DFT results

[r2SCAN] CuPt4Ni4 (I4/mmm): 3d-projected electron count per Ni site in the occupied bands = 8.7, DOS-weighted average of E − EF over occupied Ni 3d states = -2.19 eV, 5d-projected electron count per Pt site in the occupied bands = 9.0, DOS-weighted average of E − EF over occupied Pt 5d states = -3.67 eV, 3d-projected electron count per Cu site in the occupied bands = 9.7, DOS-weighted average of E − EF over occupied Cu 3d states = -2.79 eV
[r2SCAN] MnFe14Zn (Cmmm): 3d-projected electron count per Mn site in the occupied bands = 5.8, DOS-weighted average of E − EF over occupied Mn 3d states = -1.94 eV, 3d-projected electron count per Fe site in the occupied bands = 6.8, DOS-weighted average of E − EF over occupied Fe 3d states = -2.34 eV, 3d-projected electron count per Zn site in the occupied bands = 9.9, DOS-weighted average of E − EF over occupied Zn 3d states = -7.35 eV
[r2SCAN] In2ZnCo3 (P4/mmm): 3d-projected electron count per Co site in the occupied bands = 8.0, DOS-weighted average of E − EF over occupied Co 3d states = -1.90 eV, 3d-projected electron count per Zn site in the occupied bands = 10, DOS-weighted average of E − EF over occupied Zn 3d states = -7.26 eV, 5s-projected electron count per In site in the occupied bands = 1.1, DOS-weighted average of E − EF over occupied In 5s states = -6.72 eV
[r2SCAN] La8IrPt2C (P2/m): 5d-projected electron count per Pt site in the occupied bands = 8.8, DOS-weighted average of E − EF over occupied Pt 5d states = -3.93 eV, 2p-projected electron count per C site in the occupied bands = 3.1, DOS-weighted average of E − EF over occupied C 2p states = -1.86 eV
[r2SCAN] IrFe3 (P6_3/mmc): 3d-projected electron count per Fe site in the occupied bands = 6.6, DOS-weighted average of E − EF over occupied Fe 3d states = -3.13 eV, 5d-projected electron count per Ir site in the occupied bands = 8.1, DOS-weighted average of E − EF over occupied Ir 5d states = -3.63 eV
[r2SCAN] NiCo2Zr8 (C2/m): 4d-projected electron count per Zr site in the occupied bands = 3.1, DOS-weighted average of E − EF over occupied Zr 4d states = -1.86 eV, 3d-projected electron count per Co site in the occupied bands = 7.9, DOS-weighted average of E − EF over occupied Co 3d states = -2.05 eV, 3d-projected electron count per Ni site in the occupied bands = 8.8, DOS-weighted average of E − EF over occupied Ni 3d states = -2.38 eV
[r2SCAN] Sn2Zn2Eu (P2_1/m): 5s-projected electron count per Sn site in the occupied bands = 1.5, DOS-weighted average of E − EF over occupied Sn 5s states = -7.75 eV, 5p-projected electron count per Sn site in the occupied bands = 3.3, DOS-weighted average of E − EF over occupied Sn 5p states = -3.10 eV
[r2SCAN] GaRu3Ge2 (P4/mmm): 4d-projected electron count per Ru site in the occupied bands = 7.5, DOS-weighted average of E − EF over occupied Ru 4d states = -2.45 eV, 4s-projected electron count per Ga site in the occupied bands = 1.0, DOS-weighted average of E − EF over occupied Ga 4s states = -7.66 eV, 4p-projected electron count per Ga site in the occupied bands = 2.0, DOS-weighted average of E − EF over occupied Ga 4p states = -4.25 eV